{"compound": "MoW3Te8", "space_group": "Pm", "system": "-1.2% uniaxial strain along [100]", "method": "optB88-vdW", "DOS within ~0.4 eV of EF [states/eV per atom]": 0.289}
{"compound": "Bi3In4P", "space_group": "Amm2", "method": "GGA-PBE", "DOS within ~0.2 eV of EF [states/eV per atom]": 0.432}
{"compound": "H4KN2Na", "space_group": "Pm", "system": "pressurized to 1.5 GPa", "method": "mBJ", "me* [m_e]": 0.59}
{"compound": "NbNiYZn", "space_group": "Pm", "method": "revPBE", "remark": "doubtful: it includes the strain energy of another functional's geometry", "formation energy [eV atom⁻¹]": 0.0}